Computed values

KLi2SbS4 [I-42m] by r2SCAN => mean atoms-in-molecules (AIM) charge on K 0.83 e, mean atoms-in-molecules (AIM) charge on Li 0.90 e, mean atoms-in-molecules (AIM) charge on Sb 1.68 e, mean atoms-in-molecules (AIM) charge on S -1.08 e
CsTbCdSe3 [Cmcm] by r2SCAN+rVV10 => average Bader volume per Cs atom 37.9 Å³, average Bader volume per Tb atom 17.0 Å³, average Bader volume per Cd atom 19.9 Å³, average Bader volume per Se atom 37.3 Å³
Ta3VRu2 [Cmmm], Ru-99 Moessbauer spectrometry by r2SCAN => average Mössbauer isomer shift (IS) referenced to ruthenium metal 0.02 mm/s
Nb6PdSn [Cmmm] by r2SCAN => cell volume per atom 17.9 Å³ per atom
ScHf2Rh3 [P4/mmm] by r2SCAN => real part of the dielectric function at 633 nm -3.5, imaginary part of the relative permittivity at 633 nm 11
(NH4)2SiF6 [P63mc] by r2SCAN+rVV10 shifted to the HSE06 gap => static refractive index n(0) 1.42, electronic dielectric constant 2.00, n at 589 nm 1.42, long-wavelength birefringence 0.000, birefringence at 589 nm 0.000, ν_d 130 [experiment: (NH4)2SiF6 (cryptohalite, Fm-3m): refractive index 1.369 (at 589 nm, natural material)]
Sr3US6 [R-3c] by r2SCAN+rVV10 => average Bader volume per Sr atom 19.0 Å³, average Bader volume per U atom 16.8 Å³, average Bader volume per S atom 32.4 Å³
Ho6RhBi2 [P-62m] by r2SCAN+rVV10 (remark: metallic, and in good metals electrons carry most of the heat) => K/G 2.04, longitudinal sound velocity 3.30 km s⁻¹, transverse wave speed c_T 1.80 km s⁻¹, mean acoustic wave velocity 2.00 km s⁻¹, T_D 199 K, minimum lattice thermal conductivity 0.43 W/m-K
Ba2CuAl7 [P-4m2] by r2SCAN => unscreened free-electron (Drude) plasma energy 3.68 eV, lowest principal unscreened plasma frequency 2.65 eV, energy of the lowest plasmon mode 11.80 eV, solar absorptance of an opaque sample 41 %, visible light transmittance of a 10 nm film 18 %, width of the hyperbolic frequency range 0.00 eV
teepleite (Na2[B(OH)4]Cl) by r2SCAN => bulk modulus 37 GPa
LaIrSi [P63/mmc] by r2SCAN => orbital-resolved DOS at E_F for La 5d (eV⁻¹ per La atom) 0.71, orbital-resolved DOS at E_F for La 4f (eV⁻¹ per La atom) 0.095, orbital-resolved DOS at E_F for Ir 5d (eV⁻¹ per Ir atom) 0.61, orbital-resolved DOS at E_F for Si 3p (eV⁻¹ per Si atom) 0.56
RbBiSiS4 [P21/c] by r2SCAN+rVV10 => mean atoms-in-molecules (AIM) charge on Rb 0.84 e, mean atoms-in-molecules (AIM) charge on Bi 1.44 e, mean atoms-in-molecules (AIM) charge on Si 2.70 e, mean atoms-in-molecules (AIM) charge on S -1.25 e